Simulation summary

Within r2SCAN shifted to the HSE06 gap, K2H7P3O9 (P-1) is found to have a n at 589 nm along the indicatrix axis 43° from the crystallographic c axis of 1.50, an index of refraction at 28° to the b-axis for a wavelength of 589 nm of 1.51 and an index of refraction at 42° to the a-axis for a wavelength of 589 nm of 1.54.

Rb3CuGe4 (Pmmn) was studied in r2SCAN shifted to the HSE06 gap, where its refractive index n_a at 589 nm equals 3.33, its refractive index along the b axis at 589 nm equals 3.11 and its refractive index along the c axis at 589 nm equals 4.34.

RhTe6I3 (R-3c) was studied in r2SCAN+rVV10 shifted to the HSE06 gap, where its RI at 589 nm (polarization ⊥ c) equals 4.32 and its refractive index along the c axis at 589 nm equals 4.73.

Within r2SCAN+rVV10 shifted to the HSE06 gap, Ag2PbNpBr8 (P-1) is found to have an index of refraction at 30° to the b-axis for a wavelength of 589 nm of 2.13, a n at 589 nm along the indicatrix axis 19° from the crystallographic c axis of 2.25 and an index of refraction at 39° to the a-axis for a wavelength of 589 nm of 2.41.